Simulation summary

## BaNbRhO6 in P312
HISS results
total magnetic moment per atom: 0.2 Bohr magnetons per atom